Calculated properties

Formula	Space group	Functional	Remark	min. optical phonon freq. at Γ (imag. as negative) [cm⁻¹]
cubic Ba2FeInO6 (barium iron indium oxide)	Fm-3m, no. 225	HSEsol	not the ground state	130.2